r2SCAN meta-GGA run on BaCa₄Ru₈Si₈Sr (Amm2, No. 38) finished: net magnetization = 0.00 μB/atom
r2SCAN meta-GGA run on NbP (niobium monophosphide) (P6̄m2, No. 187) finished: net magnetization = 0.00 μB/atom
r2SCAN meta-GGA run on Rb2HfO2(O2) (C2/c) finished: enthalpy of formation = -2.35 eV atom⁻¹
r2SCAN meta-GGA run on O₆RbTaTe (Imma, No. 74) finished: bulk modulus = 129 GPa
HSE06 hybrid DFT run on ThPtPb (F-43m) finished: calculated band gap = 0.59 eV
r2SCAN meta-GGA run on LaPdH3 (Pm-3m) finished: average volume per atom = 11.3 Å³/atom
r2SCAN meta-GGA run on Ba₃HfO₆ (P2/m, No. 10) finished: electronic part of the relative permittivity at the r²SCAN level = 3.84
r2SCAN meta-GGA run on N₁₆WZr₁₅(202̄1) surface (P6̄m2, No. 187) finished: surface energy γ = 2.16 J m⁻²